{"compound": "Al(CH3)3* → Al(CH3)2* + CH3* on CH2CHCH2-precovered (3.2 nm⁻²) Al/Ni-terminated NiAl(110)", "system": "simulation cell of 0.94 nm² in the surface plane", "method": "harmonic transition-state theory on rev-vdW-DF2", "remark": "this method missed its lab check on clean surfaces' barriers; the saddle has no imaginary mode on a rigid slab", "log10 of the backward rate constant in s⁻¹ (300 °C, per site at unit coverages)": 6.7}
{"compound": "B(OH)2-OSi(OH)3 + H3PO4 reaction in water (B–O cleavage, borosilicate glass cluster model)", "system": "1 M etchant, 4 more waters treated explicitly, associative channel", "method": "PBE0-D3(BJ)/SMD//B3LYP-D4", "remark": "this method missed its lab check", "Gibbs energy barrier at 25 °C (largest rise from the reactants or any minimum reached first) [kJ/mol]": 51.6, "log10 of the Eyring rate per bond in s⁻¹ (25 °C, 1 mol/L of etchant)": 3.7}
{"compound": "amorphous In-Zn oxide (In:Zn = 2:1)", "system": "In atom (bonded to 5 O at 2.04 to 2.25 Å), defect-free, quenched sample 8", "method": "HSE06 on r2SCAN geometries", "remark": "such values missed their lab check, which had only other elements; a learned potential made the glass", "quadrupole coupling C_Q of ¹¹⁵In [MHz]": 231}
{"compound": "Si(110) with a single fluorine atom chemisorbed on each first-layer silicon atom", "system": "etch step F2(g) → F (on the site's own Si and its neighbour Si) + F (on the site's own Si), with the surface's Si-Si (the named bond) parted (the first reaction of F2 near the Si-Si chain bond of (*Si)(*SiF)SiF2; once the site has reacted with 1 F2), periodic slab with a lateral area of 1.25 nm²", "method": "r2SCAN+rVV10", "change in the cell's outward dipole (with the products adsorbed, from the surface before the step) [e Å]": -0.07}